With r2SCAN meta-GGA, we obtain for interstitial O next to interstitial O in beta-Ga2O3 [C2/m] (in its lowest form at each charge) (remark: not checked against measurements) a (2-/0) thermodynamic transition level above the valence band edge of 1.91 eV, a d(ET − EV)/dp, 0/-2 level of -6 meV/GPa and a rate of change with pressure of EC − ET for the (0/-2) level of 51 meV/GPa.
Calculations on an O atom (bonded to 2 Zr at 1.97 to 2.00 Å with an angle of 144°; 6.2 Å from the defect's centre; 5.1 Å into the amorphous ZrO2 from the interface) at an O vacancy (charge 0; 1.7 Å into the amorphous ZrO2 from the interface) in a stack of non-crystalline ZrO2 layer over a non-crystalline Al2O3 underlayer with PBEsol ΔSCF on HSE06 geometries (remark: atoms' shifts narrowly missed their lab check; one small model of the interface) yield an O 1s core-level shift with respect to the mean binding energy in the interior of a-ZrO2 without the defect of -0.34 eV, an initial-state term of the O 1s XPS chemical shift, measured from the mean peak position within the amorphous ZrO2 layer of the model without the defect of -0.27 eV and an O 1s binding energy shift arising from final-state effects, relative to the average line inside the amorphous ZrO2 in the absence of the defect of -0.07 eV.
Calculations on the gas-phase dissociative electron attachment e⁻ + YCl3(CO) → YCl2(CO) + Cl⁻ with r²SCAN-D4//ωB97X-D3(BJ) (remark: not checked against measurements) yield a thermodynamic threshold energy at 0 K of 1.28 eV.
Calculations on interstitial Pd in rutile TiO2 [P42/mnm] with HSE06 hybrid DFT (remark: a lower state may be missing; a charge may not be stable; this method missed its lab check on levels) yield an emission FWHM at room temperature for hole capture in charge state +3 of 0.71 eV.
Calculations on D022-TiGa3 with PBEsol + Boltzmann transport (remark: the same calculation in r2SCAN missed its lab check) yield an electron mean free path λ along a at 295 K, from the ρλ product and the phonon-limited resistivity of 12.5 nm, an EMFP at 295 K, ∥ c (ρλ product / phonon-limited resistivity) of 12.2 nm, a λe along a (current-weighted, T = 295 K) of 13.3 nm and a λe along c (current-weighted, T = 295 K) of 12.7 nm.
With PBEsol with a finer k-mesh on r²SCAN+rVV10 geometries, we obtain for a short-circuited Ir(110)/Hf0.5Zr0.5O2(001)/Ir(110) capacitor with a polar Pca2_1 film (8 cation planes thick, ordered alloy, fcc Ir strained to fit the film, abrupt single-domain model, polarization counted from cubic fluorite, polarized from bottom to top, with one O moved from the film's outermost layer into the electrode at the bottom interface, one per 79 Å², neutral cell) (remark: not checked against measurements; an unfinished lab check has two electrodes in the wrong order) an O transfer energy from the film into the electrode of 4.63 eV.
With rev-vdW-DF2, we obtain for an adatom of Cl on free-standing monolayer 1T-ZrSe2 (remark: depends on the cell's size; not checked against measurements) an E_form (neutral, from Cl2 gas) of -0.37 eV.
Calculations on MoO2Cl2 adsorbed on a full inhibitor layer of trimethylamine (bound by NMe3 → C3H8N* + ½ H2; 3.3 per nm²) on bare Mo(110) slab (1.54 nm² surface unit cell) with transition-state theory on rev-vdW-DF2//r²SCAN+rVV10 (remark: not checked against measurements; with estimated vibrations) yield a molecular desorption activation energy from the local Arrhenius slope at 400 °C of 4.14 eV, a log10 of the molecular desorption rate constant in s⁻¹ at 250 °C of -21.8, a log10 of the molecular desorption rate constant in s⁻¹ at 400 °C of -12.9 and a log10 of the molecular desorption rate constant in s⁻¹ at 550 °C of -7.2.
With r2SCAN meta-GGA, we obtain for an O atom (bonded to 1 In and 2 Ga; 3.78 Å from the defect) at interstitial H (charge +1; as a hydroxyl; nearest metals In at 2.6 Å, Ga at 2.6 Å, In at 2.8 Å, In at 3.1 Å and In at 3.1 Å) in amorphous InGaZnO_x (In/Ga/Zn molar ratio 3/2/1) (remark: such values missed their lab check; a learned potential made the glass; includes a lasting rearrangement of the glass; the sign means little, as η is near 1) an oxygen-17 quadrupolar coupling C_Q of -4.47 MHz and a ηQ of 0.96.
With B2GP-PLYP-D3(BJ)//ωB97X-D3(BJ), we obtain for the gas-phase dissociation GeF2 → GeF + F (remark: not checked against measurements) a bond dissociation energy at 0 K of 5.63 eV.
With RPBE//rev-vdW-DF2, we obtain for CH3N(CH2)NH2 on Mo/N-terminated β-Mo2N(001) (remark: the same calculation in rev-vdW-DF2 missed its lab check) a formation energy E_f with respect to gaseous CH4, NH3 and H2 of 3.37 eV.
Calculations on an O atom (bonded to 3 In and 1 Ga at 1.83 to 2.23 Å) in amorphous InGaZnO_x (In/Ga/Zn molar ratio 3/1/2) (defect-free, melt-quenched sample 3) with r²SCAN with semicore states (remark: such values missed their lab check; a learned potential made the glass) yield an oxygen-17 quadrupolar coupling C_Q of 2.19 MHz.
With r²SCAN with semicore states, we obtain for an O atom (bonded to 3 Zn at 1.89 to 1.92 Å) in amorphous gallium-zinc oxide (1:5 Ga:Zn) (defect-free, melt-quenched sample 1) (remark: such values missed their lab check; a learned potential made the glass) an oxygen-17 quadrupolar coupling C_Q of 4.45 MHz.
Calculations on a 4 ML thick MoSe2 film stacked as AbA-CaC-AcA-CbC (site letters run upward through the stack, cations lowercase and anions uppercase) with optB86b-vdW (remark: not checked against measurements) yield an average electrostatic potential at the atoms of layer 2 relative to those of layer 1 (layers numbered from the bottom) of 58.5 mV, an average electrostatic potential at the atoms of layer 3 relative to those of layer 2 (layers numbered from the bottom) of 0.0 mV and an average electrostatic potential at the atoms of layer 4 relative to those of layer 3 (layers numbered from the bottom) of -58.5 mV.
Calculations on the reaction Ta(CH3)3Cl2* + Al(CH3)2* → Ta(CH3)3Cl* + Al(CH3)2Cl* on the Al-terminated Al3Ta(110) surface with harmonic transition-state theory on rev-vdW-DF2 (remark: this method missed its lab check on barriers; only an estimate, as no saddle converged) yield a log10 of the backward rate constant in site⁻¹ s⁻¹ at 300 °C and unit coverages of -6.9.
With PBE0-D3(BJ)//ωB97X-D3(BJ), we obtain for the gas-phase dissociation Te(iPr)2 → Te(iPr) + iPr (remark: not checked against measurements; a structure keeps a stray imaginary mode) a bond dissociation energy at 0 K of 1.98 eV.